We ran HSE06+D3(BJ) on In5GaSe3S3 (P3m1) ((0001)-plane biaxial strain: +2.25%, cell clamped out of plane) and found that its lowest zone-center optical phonon frequency (negative if imaginary) is 17.47 1/cm.
When FrAgCu2Te2 (C2/m) is calculated with DFT-PBEsol, the transverse elastic wave velocity in the polycrystal is 1.152 km s⁻¹ and the Debye characteristic temperature from elastic data is 116.8 K.
We ran DFT (r2SCAN) on ordered Sc0.5In0.5N (Cmmm) and found that its G_VRH is 122.2 GPa, its Young's modulus (Voigt–Reuss–Hill average) is 304.0 GPa, its Poisson's ratio (Hill) is 0.244, its polycrystalline longitudinal elastic wave velocity v_l is 7.485 km s⁻¹ and its transverse elastic wave velocity in the polycrystal is 4.357 km s⁻¹.
We ran SevenNet-l3i5 (machine-learned potential) on CaPbC4N4S4 (C2) and found that its average volume per atom is 19.0 Å^3/atom.